With r2SCAN+rVV10, we obtain for CoSc2Se4 in Fd-3m, #227 a magnetization M of 0.00 μB per atom.
Calculations on a CoNiB(0 1 1) slab in Fmmm, #69 with r²SCAN yield a surface formation energy of 2.61 J/m2.
With r2SCAN+U, we obtain for ZrVO3 in R3c, #161 a ΔE_f of -3.12 eV per atom.
Calculations on VMoN2 in P63/mmc, #194 with r²SCAN yield a crystal density of 7.54 g/cm^3, a ΔE vs. competing phases of 131 meV per atom, a cohesive energy (E_coh) of 5.79 eV per atom and a DOS at E_F of 0.32 per eV per atom.
Calculations on WMn2B4 in Imm2 with r²SCAN yield a magnetization M of 0.76 μB per atom.
With r2SCAN+rVV10, we obtain for Bi2FeTe5 in P-1, #2 a highest magnetic moment on any atom of 2.74 μB, a saturation magnetic polarisation J_s of 0.01 T, an unsigned degree of spin polarisation at E_F of 16 % and a ferromagnetic stabilization energy relative to the lowest competing magnetic order of -44 meV per magnetic atom.
Calculations on MgNiGe3As4 in C2/m, #12 with r2SCAN+rVV10 yield a crystal density of 5.45 g/cm^3, a ΔE vs. competing phases of 87 meV per atom, a cohesive energy (E_coh) of 3.64 eV per atom and a DOS at E_F of 0.21 per eV per atom.
With r2SCAN+rVV10, we obtain for Ge7S12F4 in P-4, #81 a calculated band-gap energy of 2.98 eV.
With r²SCAN, we obtain for MgMn3Ge2 in P4mm, #99 a crystal density of 5.50 g/cm^3, a ΔE vs. competing phases of 37 meV per atom, a cohesive energy (E_coh) of 3.40 eV per atom and a DOS at E_F of 0.37 per eV per atom.
Calculations on BaCo4N2 in Cmmm, #65 with r²SCAN yield a V/N of 12.5 Å³/atom.
With PBEsol, we obtain for Ti6AlSb in Pm-3, #200 a ΔE_f of -0.32 eV per atom.
With r²SCAN, we obtain for YGe3N3 in P-3m1, #164 a V/N of 16.0 Å³/atom.
Calculations on the (110) surface of KCuNiF6 in F-43m with r2SCAN+U yield a surface formation energy of 0.83 J/m2.
With r²SCAN, we obtain for Co3Ni3Cu in Pmma, #51 a crystal density of 9.18 g/cm^3, a ΔE vs. competing phases of 57 meV per atom, a cohesive energy (E_coh) of 4.54 eV per atom and a DOS at E_F of 0.74 per eV per atom.
With r2SCAN+rVV10, we obtain for TiWS4 in Cm, #8 a ΔE_f of -1.18 eV per atom.
Calculations on Ti2Ga2N in C2/m, #12 with r²SCAN yield a magnetization M of 0.00 μB per atom.